Calculated properties

1. IrCuAl₂ in Fm3̄m, No. 225: r²SCAN mean atomic volume 13.3 Å³ per atom
2. Sn₅SbTe₄ in R3̄m, No. 166: r2SCAN+rVV10, for the best-conducting or the mean polarisation (remark: above a zero of ε1 at 0.68 eV that is too damped to count) Epl of the lowest plasmon mode (best-conducting or average polarization) 14.80 eV
3. Sr₆ScAl(BO₃)₆ in R3̄, No. 148: r2SCANh computed minimum vertical gap between the valence and conduction bands 6.50 eV, density 4.21 g cm⁻³, energy above the convex hull of competing phases -16 meV per atom
4. Co₃Pt₈ in C2/m, No. 12: r²SCAN formation enthalpy -0.11 eV/atom
5. CaAs₂P in P1̄, No. 2: HSE computed minimum vertical gap between the valence and conduction bands 0.32 eV, density 4.10 g cm⁻³
6. Zr3Al2N in P4132: Boltzmann equation in the hybrid HSE06 κC/(κP + κC) at room temperature (phonon BTE, HSE06) 2.09 %, mean phonon Γ/ω (HSE06, 300 K) 0.6 %
7. Ca₂NiAlO₅ in Ima2, No. 46: Meep, on r2SCAN wire-grid polarizer extinction ratio at 248 nm 5.1 dB, wire grid polarizer transmission (248 nm) 74 %
8. La₄S₃ in I4̄3d, No. 220: r²SCAN computed bandgap energy 0.00 eV
9. WMo2O8 in P-3m1: r2SCANh density 4.88 g cm⁻³, energy above the convex hull of competing phases 116 meV per atom
10. Ga₂PbTe in I4̄2d, No. 122, (110) slab: r2SCAN+rVV10 ionization potential 4.31 eV
11. Sr₄Ga₃Ge in Amm2, No. 38: r²SCAN formation enthalpy -0.56 eV/atom
12. Ag₂BeGeS₄ in I4̄, No. 82: G0W0 with the Wannier-Mott model (from r2SCAN) (remark: with the binding by the Wannier-Mott model) computed optical band gap (G0W0-BSE) 2.72 eV, lowest direct exciton energy (G0W0+BSE) 2.72 eV
13. CsHg₃Bi in Cmcm, No. 63, (010) slab: r2SCAN+rVV10 electron work function 2.65 eV
14. LuCu₄In in P6₃mc, No. 186, (112̄0) slab: r²SCAN surface formation energy 1.63 J/m2
15. MgCd₂O₃ in Cmcm, No. 63, (001) slab: r²SCAN surface formation energy 0.63 J/m2
16. PaN in Fm3̄m, No. 225: r2SCAN+rVV10, from the optical spectrum free-carrier plasma frequency ωp 4.72 eV
17. HgCd5O6 in C2/m: r²SCAN density 8.97 g cm⁻³, cohesive energy 2.99 eV/atom
18. Ti4NbN4 in C2/m: r²SCAN bulk modulus B0 238 GPa
19. BiGa₂S₄ in P4/nnc, No. 126: r2SCAN+rVV10 density 4.71 g cm⁻³, energy above the convex hull of competing phases -27 meV per atom, cohesive energy 3.71 eV/atom
20. Ba2HgO2I2 in C2/m: HSEsol computed bandgap energy 4.24 eV
21. CuIn2Se3I in Cm: Kwant, on bands from HSE06 with spin-orbit coupling J_peak (forward tunnelling) 4.08 log₁₀ of A/cm², tunneling resistance-area product (RA) at zero bias -5.5 log₁₀ of Ω cm², tunnel current density J_tun at a reverse voltage of 0.3 V 5.7 log₁₀ of A/cm²
22. KTlBr₄ in Pnna, No. 52: HSE06+D3 mean atomic volume 34.4 Å³ per atom
23. Sr₃TiVO₇ in I4mm, No. 107: r2SCAN+U (remark: the magnetic order is undecided) largest local moment 0.76 μB, magnetization 0.00 T
24. Hg2Ge2AsP3 in C2: r²SCAN r2SCAN high-frequency relative permittivity 16.27